DFT results

HSE06 gives Cu₄CaP₂ (#166) a density of states within about 0.4 eV of the Fermi level of 0.095 states/eV per atom.

SCAN gives RuOsTi₂Hf₄ (#123) a density of states within about 0.4 eV of the Fermi level of 1.068 states/eV per atom.

LDA gives the Ga_{Nb} defect in cubic Laves phase Cr₂Nb (1 in 8) a density of states within about 0.4 eV of the Fermi level of 0.947 states/eV per atom.

r²SCAN+SOC gives the neutral Pd_{La} defect in PdRuLa₂ (#225) (32-atom cell) a density of states within about 0.4 eV of the Fermi level of 0.622 states/eV per atom.

HSE06 gives the neutral Hᵢ defect in GaIr₂Ca₂Si (#99) (24-atom cell) a density of states within about 0.4 eV of the Fermi level of 0.274 states/eV per atom.

r2SCAN predicts that the neutral V_{Ni} defect (4-fold site) in Ni₂CoTiSi₂ (#11) (24-atom cell) has a density of states within about 0.4 eV of the Fermi level of 0.646 states/eV per atom.

r2SCAN predicts that PtLaGeSi (#11) has a density of states within about 0.4 eV of the Fermi level of 0.342 states/eV per atom.

r²SCAN+rVV10 predicts that the Al_{Ge} defect (site 1 of 2) in Fe₃Mn₃Ge₂ (#187) (1 in 6) has a density of states within about 0.4 eV of the Fermi level of 0.708 states/eV per atom, a spin polarisation near the Fermi level of -36.34 %, a net spin moment of the cell of 53.18 μB and a largest spin moment on one atom of 3.421 μB.

r2SCAN gives the Rb_{Na} defect in RuNa₂F₆ (#162) (1 in 6) a density of states within about 0.4 eV of the Fermi level of 0.159 states/eV per atom, a spin polarisation near the Fermi level of -99.91 %, a net spin moment of the cell of 6 μB and a largest spin moment on one atom of 1.332 μB.

r²SCAN+D3(BJ)-ATM predicts that a neutral Mg vacancy (next to 1 Ga, 3 Mg and 12 Zn) in Mg3Zn8Ga (Cm) (36-atom cell) has a density of states within about 0.4 eV of the Fermi level of 0.279 states/eV per atom.

PBEsol gives Sn₂AuPdNi₈ (#2) a density of states within about 0.4 eV of the Fermi level of 1.312 states/eV per atom and an energy of mixing from Ni4AuSn and Ni4PdSn in the C2/m structure of 1.454 meV/atom.

r²SCAN+rVV10 gives Br substituting for Te in kotulskite (PdTe) (P63/mmc) (1 in 16) a density of states within about 0.4 eV of the Fermi level of 0.519 states/eV per atom.